* Na2CdBr3Cl (space group Amm2): LDA mixing enthalpy with respect to Cmmm Na2CdBr4 and Cmmm Na2CdCl4 5.748 meV atom⁻¹
* Na2CdBr2Cl2 (space group Cmmm): SCAN+rVV10 mixing enthalpy with respect to Cmmm Na2CdBr4 and Cmmm Na2CdCl4 -7.887 meV atom⁻¹